PBEsol on HSE06 geometries run on 4H-SiC (space group P63mc), Mo on Si's site, 4H polytype, charge -1, spin 3/2, on the quasi-cubic site of Si, about Cs symmetry, nucleus: Mo with 4 C at 2.05 to 2.09 Å, part of the defect and with the most spin (remark: not checked against measurements) finished: ⁹⁵Mo quadrupolar coupling constant C_Q = 5.60 MHz
HSE06 run on bixbyite indium oxide, Mg-Sn pair (Mg_In–Sn_In), charge +1, spin 1/2, on the In site with 6 O at a mean 2.18 Å and the In site with 6 O at a mean 2.19 Å, about C1 symmetry, nucleus: O with 1 Mg at 2.09 Å and 3 In at 2.20 to 2.25 Å, 2.55 Å from the atom with the most spin finished: atomic p spin population ρ_p (PAW sphere) = 0.137 electrons